1. WNbSe2Te2 (space group P3m1), neutral Te vacancy (next to 3 Nb), 24-atom cell: PBE+D3(BJ) average outward relaxation of the first-neighbor shell around the defect 0.166 Å, maximum change in position of a host atom 0.333 Å
2. SC16 gallium arsenide, neutral As vacancy (V$_{\mathrm{As}}$), 32-atom supercell: GGA-PBE average outward relaxation of the first-neighbor shell around the defect -0.170 Å, maximum change in position of a host atom 0.835 Å
3. ordered Ga$_{0.25}$Al$_{0.75}$N (space group P3m1), neutral Ga-on-Al antisite defect (Ga$_{\mathrm{Al}}$) (site 1 of 3), 32-atom supercell: GGA-PBEsol average outward relaxation of the first-neighbor shell around the defect 0.042 Å, maximum change in position of a host atom 0.053 Å
4. SnNbS$_2$Se$_2$ (space group P3m1), neutral Sn-on-Se antisite defect (Sn$_{\mathrm{Se}}$) (next to 3 Nb), 24-atom supercell: PBE+D3(BJ) average outward relaxation of the first-neighbor shell around the defect 0.218 Å, maximum change in position of a host atom 0.301 Å